First-principles data

With r2SCAN, we obtain for RbSbO<sub>2</sub> (C2/c) a formation energy of -1.63 eV/atom.
Calculations on CeCoC<sub>2</sub> (Cc) with r2SCAN (remark: the magnetic order is undecided) yield a largest atomic moment of 0.68 μB, a magnetisation of 0.00 T, a size of the spin polarisation at Fermi level of 0.0 % and a lead of parallel spins over the best other order of -2 meV per magnetic atom.
With HSE06, we obtain for LiLu2NbO6 (R3) a computed least direct gap of 5.80 eV and a density of 7.17 g/cm³.
When Nd (P63/mmc) is measured, the bulk modulus is 32.6 GPa (298 K, isothermal). Calculations on fcc Nd (Fm-3m) (spin polarization neglected) with PBE yield a bulk modulus of 35 GPa.
With r2SCAN, we obtain for LiNiH<sub>2</sub> (P4/mmm) a net magnetic moment of 0.00 μB/atom.
With r2SCAN, we obtain for CaB6O10 (P1) a computed least direct gap of 7.15 eV.
With r2SCAN, we obtain for CoTl8O (P4/nmm) a volume of 26.8 Å³/atom.
Calculations on Ni3Rh4Cu (P-4m2) with PBE yield a formation energy of 0.04 eV/atom.
With G0W0@r²SCAN, before the exciton, we obtain for ordered Li<sub>2</sub>Zr<sub>0.5</sub>Ti<sub>0.5</sub>O<sub>3</sub> (C2) a computed band gap by G0W0, before the exciton of 5.23 eV.
Calculations on RaBa<sub>2</sub>(O<sub>2</sub>)<sub>3</sub> (I4/mmm) with r2SCAN yield a mass that the first step gives off as O2 of 5.4 %.
Calculations on KClO<sub>4</sub> (F-43m) with PBE yield a net magnetic moment of 0.00 μB/atom.
With r²SCAN+rVV10, we obtain for Li3BO3 (P2/c) a formation energy of -2.40 eV/atom.
With r²SCAN+U, we obtain for CaMnRh2O6 (P63/mcm) a net magnetic moment of 0.00 μB/atom.
With r2SCAN, we obtain for RbLiMoO<sub>4</sub> (P6<sub>3</sub>) a volume of 17.9 Å³/atom.
Calculations on TmNi4In2 (I4/mmm, no. 139) with r2SCAN (remark: 4f moments left out) yield a net magnetic moment of 0.00 μB/atom.
Calculations on SrLu<sub>2</sub>Al<sub>2</sub>O<sub>7</sub> (Cmcm) with r²SCANh yield a volume of 10.8 Å³/atom.